| crystal | symmetry | theory | DOS within ~0.2 eV of E<sub>F</sub> [states/eV per atom] | Voigt–Reuss–Hill shear modulus [GPa] | VRH-averaged elastic modulus E [GPa] | Hill-averaged Poisson ratio | longitudinal wave speed c<sub>L</sub> in a polycrystal [km/s] | transverse sound velocity v<sub>t</sub> of the polycrystalline aggregate [km/s] |
|---|---|---|---|---|---|---|---|---|
| Mg2Pd2Ga | Immm | HISS | 0.306 | 30.38 | 81.78 | 0.346 | 4.521 | 2.194 |